Q: What does PET-OMat-S (machine-learned potential) give for VTi2C [#194] (remark: without LO-TO splitting)?
A: The highest optical phonon frequency at Γ is 628 cm-1.

Q: What does PBEsol give for SrAgZnSi2 [I-4m2] (remark: without LO-TO splitting)?
A: The highest optical phonon frequency at Γ is 411 cm-1.

Task: estimate the SevenNet-0 (machine-learned potential) result for AuCuLaGe2 [#119] (remark: without LO-TO splitting).
Answer: highest optical phonon frequency at Γ 215 cm-1

Q: What does PET-MAD-S 1.6 (machine-learned potential) give for Cu5Zn2Al [I4/mmm] (remark: without LO-TO splitting)?
A: The highest optical phonon frequency at Γ is 306 cm-1.

Task: estimate the PBEsol result for Ga4PtY [#63] (remark: without LO-TO splitting).
Answer: highest optical phonon frequency at Γ 254 cm-1

Q: What does PBEsol give for CuAg3La4 [#123] (remark: without LO-TO splitting)?
A: The highest optical phonon frequency at Γ is 112 cm-1.

Q: What does PET-OMAD-S (machine-learned potential) give for PdRhLaP2 [#129] (remark: without LO-TO splitting)?
A: The highest optical phonon frequency at Γ is 339 cm-1.

Task: estimate the PBEsol result for Ta2CoAl3 [P63/mmc] (remark: without LO-TO splitting).
Answer: highest optical phonon frequency at Γ 548 cm-1

Task: estimate the PBEsol result for Ga2Pd2Ba3 [#71] (remark: without LO-TO splitting).
Answer: highest optical phonon frequency at Γ 192 cm-1

Q: What does MACE-MPA-0 (machine-learned potential) give for AlZnCa4 [#123] (remark: without LO-TO splitting)?
A: The highest optical phonon frequency at Γ is 198 cm-1.

Task: estimate the PBEsol result for Y6AsSe5 [#12] (remark: without LO-TO splitting).
Answer: highest optical phonon frequency at Γ 227 cm-1

Task: estimate the PBEsol result for Ba2N2F [#15] (remark: without LO-TO splitting).
Answer: highest optical phonon frequency at Γ 1333 cm-1

Q: What does PBEsol give for LaSbO4 [#15] (remark: without LO-TO splitting)?
A: The highest optical phonon frequency at Γ is 691 cm-1.

Q: What does PET-OMat-S (machine-learned potential) give for InAgTi [#12] (remark: without LO-TO splitting)?
A: The highest optical phonon frequency at Γ is 217 cm-1.

Q: What does EAM (force field) give for Al4CuTi2 [#160] (remark: without LO-TO splitting)?
A: The highest optical phonon frequency at Γ is 284 cm-1.

Task: estimate the MACE-MPA-0 (machine-learned potential) result for Ca6Sn2O [P-3m1] (remark: without LO-TO splitting).
Answer: highest optical phonon frequency at Γ 263 cm-1